Simulation summary

1. the gas-phase dissociative electron attachment e⁻ + Cr(C2Me2)(CO)4 → Cr(CO)4⁻ + MeC≡CMe, C2Me2: 2-butyne: ωB97M-V//ωB97X-D3(BJ) (remark: not checked against measurements) thermochemical threshold energy at 0 K 0.42 eV
2. gas-phase dissociative ionization e⁻ + BCl2(OSiMe3) → BCl2⁺ + OSiMe3 + 2 e⁻: CCSD(T)//ωB97X-D3(BJ) (remark: not checked against measurements) thermochemical threshold energy at 0 K 13.90 eV
3. the gas-phase dissociative electron attachment e⁻ + ScCp2H → ScCp2 + H⁻: ωB97M-V//ωB97X-D3(BJ) (remark: not checked against measurements) thermochemical threshold energy at 0 K 2.09 eV
4. dissociative electron ionisation of an isolated TaCl3Br2 molecule into TaCl3Br⁺, atomic bromine and 2 outgoing electrons: CCSD(T)//ωB97X-D3(BJ) (remark: not checked against measurements) thermochemical threshold energy at 0 K 9.96 eV
5. gas-phase ion-pair formation e⁻ + LaCl2(OEt) → LaCl2⁺ + OEt⁻ + e⁻: r²SCAN-D4//ωB97X-D3(BJ) (remark: not checked against measurements) thermochemical threshold energy at 0 K 9.16 eV
6. gas-phase ion-pair formation e⁻ + Si(OMe)3(dmae) → Si(OMe)2(dmae)⁺ + OCH3⁻ + e⁻, dmae: 2-dimethylaminoethoxo: B2GP-PLYP-D3(BJ)//ωB97X-D3(BJ) (remark: not checked against measurements) thermochemical threshold energy at 0 K 7.41 eV
7. gas-phase dissociative ionization e⁻ + TeCl(NHtBu) → TeCl⁺ + NHtBu + 2 e⁻: ωB97M-V//ωB97X-D3(BJ) (remark: not checked against measurements) thermochemical threshold energy at 0 K 11.11 eV
8. gas-phase dissociative electron attachment e⁻ + Nb(O)Et3 → Nb(O)Et2 + C2H5⁻: r²SCAN-D4//ωB97X-D3(BJ) (remark: not checked against measurements) thermochemical threshold energy at 0 K 2.93 eV
9. electron-induced loss of a singly charged chlorine cation from gas-phase CrOCl4 leaving neutral CrOCl3 and 2 free electrons: CCSD(T)//ωB97X-D3(BJ) (remark: not checked against measurements; some of this molecule's thresholds have a large triples correction) thermochemical threshold energy at 0 K 13.38 eV
10. the gas-phase ion-pair formation e⁻ + GeMe(NMe2) → GeMe⁻ + NMe2⁺ (rearranged) + e⁻: PBE0-D3(BJ)//ωB97X-D3(BJ) (remark: not checked against measurements) thermochemical threshold energy at 0 K 8.22 eV
11. gas-phase dissociative electron attachment e⁻ + HiPr-fmd → CH3CHNCHNHCH(CH3)2 + CH3⁻, parent molecule: N,N'-diisopropylformamidine: CCSD(T)//ωB97X-D3(BJ) (remark: not checked against measurements) thermochemical threshold energy at 0 K 3.28 eV
12. gas-phase dissociative ionization e⁻ + GeH3(OtBu) → GeH2(OtBu)⁺ + H + 2 e⁻: CCSD(T)//ωB97X-D3(BJ) (remark: not checked against measurements) thermochemical threshold energy at 0 K 10.47 eV
13. gas-phase dissociative ionization e⁻ + Co(CO)(NO)(NCMe) → Co(CO)(NO)⁺ + MeCN + 2 e⁻, NCMe: acetonitrile: CCSD(T)//ωB97X-D3(BJ) (remark: not checked against measurements; some of this molecule's thresholds have a large triples correction) thermochemical threshold energy at 0 K 8.87 eV
14. gas-phase dissociative electron attachment e⁻ + GeCl2(NMe3) → GeCl2⁻ + NMe3: CCSD(T)//ωB97X-D3(BJ) (remark: not checked against measurements) thermochemical threshold energy at 0 K -0.21 eV
15. the gas-phase dissociative electron attachment e⁻ + TaCl4(hfac) → TaCl4⁻ + hfac, hfac: hexafluoroacetylacetonato: B2GP-PLYP-D3(BJ)//ωB97X-D3(BJ) (remark: not checked against measurements; a ground state's spin is unsure) thermochemical threshold energy at 0 K 2.85 eV
16. the gas-phase dissociative electron attachment e⁻ + HfCl2(OMe)2 → HfCl2(OMe)⁻ + OCH3: CCSD(T)//ωB97X-D3(BJ) (remark: not checked against measurements) thermochemical threshold energy at 0 K 4.27 eV
17. gas-phase dissociative ionization e⁻ + SeMe(NEt2) → SeMe + NEt2⁺ (rearranged) + 2 e⁻: PBE0-D3(BJ)//ωB97X-D3(BJ) (remark: not checked against measurements) thermochemical threshold energy at 0 K 7.08 eV
18. gas-phase dissociative electron attachment e⁻ + P(NH2)(OtBu)2 → P(NH2)(OtBu)⁻ + OtBu: ωB97M-V//ωB97X-D3(BJ) (remark: not checked against measurements) thermochemical threshold energy at 0 K 3.38 eV
19. gas-phase dissociative electron attachment e⁻ + Si(OMe)3(dmp) → Si(OMe)3 + dmp⁻, dmp: 3-dimethylaminopropyl: B2GP-PLYP-D3(BJ)//ωB97X-D3(BJ) (remark: not checked against measurements) thermochemical threshold energy at 0 K 4.02 eV
20. the gas-phase dissociative ionization e⁻ + ZrCl3(NMe2) → ZrCl3 + NMe2⁺ (rearranged) + 2 e⁻: ωB97M-V//ωB97X-D3(BJ) (remark: not checked against measurements) thermochemical threshold energy at 0 K 9.58 eV
21. gas-phase EI fragmentation pathway SeH(NiPr2) + e⁻ → [SeH]⁺ + NiPr2 + 2e⁻: r²SCAN-D4//ωB97X-D3(BJ) (remark: not checked against measurements) thermochemical threshold energy at 0 K 11.53 eV
22. gas-phase dissociative ionization e⁻ + MoCl5(thf) → MoCl5⁺ + THF + 2 e⁻, thf: tetrahydrofuran: ωB97M-V//ωB97X-D3(BJ) (remark: not checked against measurements; far from the other functionals) thermochemical threshold energy at 0 K 10.35 eV
23. gas-phase dissociative electron attachment e⁻ + AsMe2(NEt2) → AsMe2 + NEt2⁻: r²SCAN-D4//ωB97X-D3(BJ) (remark: not checked against measurements) thermochemical threshold energy at 0 K 1.49 eV
24. the gas-phase dissociative electron attachment e⁻ + CoCp(SMe2) → Co(SMe2)⁻ (rearranged) + Cp: ωB97M-V//ωB97X-D3(BJ) (remark: not checked against measurements) thermochemical threshold energy at 0 K 1.96 eV